Calculated properties

Within HSE06 ΔSCF on r2SCAN+rVV10 geometries, a C atom (in C6H15O3Si; bonded to 2 H, O and C; C-O 1.49 Å, C-C 1.50 Å) of reacted Si(OEt)4 (split into C6H15O3Si (on Hf and O) and C2H5O (on Hf)) on HfO2(001) (monoclinic, clean surface) (at a coverage of 0.95/nm²) (remark: its lab check passed, but had no case like this; the surface is metastable, as it has a lower form; other products may be lower) is found to have an EB(C 1s) (adsorbate-free surface E_vac = 0, calibrated to one experimental line) of 293.02 eV.
A C atom (in C7H9O3Ru; bonded to H, O and 2 C; one of 2 alike) of the adsorbed product of the step O-Ru(EtCp)* + O3 → O-Ru(EtCpO3)* (earlier: Ru(EtCp)(dmpd) binds at O-H and loses dmpd as Hdmpd; dmpd = 2,4-dimethylpentadienyl) on α-cristobalite SiO2(101) with 4.9 single silanols per nm² (coverage 0.61 per nm²) was studied in r2SCAN ΔSCF on r2SCAN+rVV10 geometries (remark: its lab check passed, but had no case like this; the product may have lower forms), where its EB(C 1s) (adsorbate-free surface E_vac = 0, calibrated to one experimental line) equals 291.90 eV.
A C atom (in a molecule with no bond to the surface; bonded to 2 H, C and Ru; one of 2 alike) of intact adsorbed (2,4-dimethylpentadienyl)(ethylcyclopentadienyl)ruthenium on hydroxyl-terminated α-Al2O3(0001) at a bridging OH coverage of 15.3 nm⁻² (at a coverage of 0.73/nm²) was studied in HSE06 ΔSCF on r2SCAN+rVV10 geometries (remark: its lab check passed, but had no case like this), where its EB(C 1s) (adsorbate-free surface E_vac = 0, calibrated to one experimental line) equals 288.03 eV.